DFT results

| Compound | Space group | Method | Distance to the next valence band [eV] |
|---|---|---|---|
| IO2F | P212121 | r²SCAN+rVV10 | 0.00 |